DFT results

B1 Cs1 F1 O4 P1 [P2<sub>1</sub>3], wavelength: 589 by HSE06 with independent particles, at long wavelengths → long-wavelength refractive index (HSE06-IPA) 1.55, Δn(ω→0) (IPA on HSE06 bands) 0.000
BiAlO3 [Cm], wavelength: 532 by HSE06 with independent particles, at long wavelengths → long-wavelength refractive index (HSE06-IPA) 2.20, Δn(ω→0) (IPA on HSE06 bands) 0.147